Simulation summary

We ran r2SCAN on Hf₃SnB (Cmcm, No. 63) and found that its field gradient Vzz (Sn) is 15.6 ×10²¹ V/m², its field gradient's asymmetry (Sn) is 0.63, its field gradient Vzz (B) is 0.31 ×10²¹ V/m², its field gradient's asymmetry (B) is 0.21, its quadrupole coupling size (B) is 0.300 MHz and its highest NQR line (B) is 0.151 MHz.

We ran r2SCAN on Nb3InC (Cmcm) and found that its field gradient Vzz (In) is 14.4 ×10²¹ V/m², its field gradient's asymmetry (In) is 0.51, its quadrupole coupling size (In) is 269 MHz, its highest NQR line (In) is 43.9 MHz, its field gradient Vzz (C) is 0.61 ×10²¹ V/m² and its field gradient's asymmetry (C) is 0.44.

When Ca₅In (P4/mmm, No. 123) is calculated with r2SCAN, the field gradient Vzz (In) is -4.78 ×10²¹ V/m², the field gradient's asymmetry (In) is 0.00, the quadrupole coupling size (In) is 89.2 MHz and the highest NQR line (In) is 14.9 MHz.

We ran r²SCAN+rVV10 on K₂PbCdI₆ (R3, No. 146) and found that its field gradient Vzz (Pb) is 1.98 ×10²¹ V/m², its field gradient's asymmetry (Pb) is 0.00, its field gradient Vzz (Cd) is 0.57 ×10²¹ V/m² and its field gradient's asymmetry (Cd) is 0.00.

We ran r²SCAN+rVV10 on Ta₄MoSe₁₀ (Cm, No. 8) and found that its field gradient Vzz (Mo) is 7.05 ×10²¹ V/m², its field gradient's asymmetry (Mo) is 0.63, its quadrupole coupling size (Mo) is 3.75 MHz and its highest NQR line (Mo) is 1.05 MHz.

When KNa₂ZrF₈ (P2/m, No. 10) is calculated with r2SCAN, the field gradient Vzz (K) is 3.00 ×10²¹ V/m², the field gradient's asymmetry (K) is 0.07, the quadrupole coupling size (K) is 4.37 MHz, the highest NQR line (K) is 2.19 MHz, the field gradient Vzz (Na) is -1.07 ×10²¹ V/m² and the field gradient's asymmetry (Na) is 0.81.

We ran r2SCAN on Pt₆Bi₂As (C2/m, No. 12) and found that its field gradient Vzz (Bi) is 11.1 ×10²¹ V/m², its field gradient's asymmetry (Bi) is 0.15, its quadrupole coupling size (Bi) is 113 MHz, its highest NQR line (Bi) is 18.8 MHz, its field gradient Vzz (As) is -3.69 ×10²¹ V/m² and its field gradient's asymmetry (As) is 0.51.

When HfCo4Sn (F-43m) is calculated with r2SCAN, the field gradient Vzz (Hf) is 0.00 ×10²¹ V/m², the field gradient Vzz (Co) is -6.11 ×10²¹ V/m², the field gradient's asymmetry (Co) is 0.00, the quadrupole coupling size (Co) is 62.1 MHz, the highest NQR line (Co) is 13.3 MHz and the field gradient Vzz (Sn) is 0.00 ×10²¹ V/m².

We ran r²SCAN+rVV10 on ordered Na₀.₅Li₀.₅Te₀.₅Se₁.₅ (P2₁/m, No. 11) and found that its field gradient Vzz (Na) is -0.22 ×10²¹ V/m², its field gradient's asymmetry (Na) is 0.84, its quadrupole coupling size (Na) is 0.566 MHz, its highest NQR line (Na) is 0.315 MHz, its field gradient Vzz (Li) is 0.041 ×10²¹ V/m² and its field gradient's asymmetry (Li) is 0.18.

We ran r²SCAN+rVV10 on K₆O₃Cl (P2₁/m, No. 11) and found that its field gradient Vzz (Cl) is 0.63 ×10²¹ V/m², its field gradient's asymmetry (Cl) is 0.32, its quadrupole coupling size (Cl) is 1.24 MHz and its highest NQR line (Cl) is 0.628 MHz.

When Zr₂NbGe (P4/mmm, No. 123) is calculated with r2SCAN, the field gradient Vzz (Zr) is 3.47 ×10²¹ V/m², the field gradient's asymmetry (Zr) is 0.00, the quadrupole coupling size (Zr) is 14.8 MHz, the highest NQR line (Zr) is 4.43 MHz, the field gradient Vzz (Nb) is 6.25 ×10²¹ V/m² and the field gradient's asymmetry (Nb) is 0.00.

We ran r²SCAN+rVV10 on TlBaTaS₄ (Pnma, No. 62) and found that its field gradient Vzz (Tl) is -3.81 ×10²¹ V/m², its field gradient's asymmetry (Tl) is 0.34, its field gradient Vzz (Ba) is 7.39 ×10²¹ V/m², its field gradient's asymmetry (Ba) is 1, its quadrupole coupling size (Ba) is 42.2 MHz and its highest NQR line (Ba) is 24.3 MHz.

We ran r2SCAN on corundum-type Mg4Ta2O9 (P-3c1) and found that its field gradient Vzz (Ta) is 16.0 ×10²¹ V/m², its field gradient's asymmetry (Ta) is 0.00, its quadrupole coupling size (Ta) is 1225 MHz and its highest NQR line (Ta) is 263 MHz.

When LaMgAuZn₂ (Imm2, No. 44) is calculated with r2SCAN, the field gradient Vzz (La) is 7.26 ×10²¹ V/m², the field gradient's asymmetry (La) is 0.04, the quadrupole coupling size (La) is 36.2 MHz, the highest NQR line (La) is 7.75 MHz, the field gradient Vzz (Mg) is -1.19 ×10²¹ V/m² and the field gradient's asymmetry (Mg) is 0.22.

When EuAg2 (Imma) is calculated with r2SCAN, the field gradient Vzz (Eu) is 2.80 ×10²¹ V/m², the field gradient's asymmetry (Eu) is 0.86, the quadrupole coupling size (Eu) is 61.1 MHz, the highest NQR line (Eu) is 16.5 MHz, the field gradient Vzz (Ag) is 5.63 ×10²¹ V/m² and the field gradient's asymmetry (Ag) is 0.29.

When SrYAgS₃ (C2/m, No. 12) is calculated with r2SCAN, the field gradient Vzz (Ag) is -6.61 ×10²¹ V/m², the field gradient's asymmetry (Ag) is 0.06, the field gradient Vzz (Sr) is 2.67 ×10²¹ V/m², the field gradient's asymmetry (Sr) is 0.17, the quadrupole coupling size (Sr) is 19.7 MHz and the highest NQR line (Sr) is 3.28 MHz.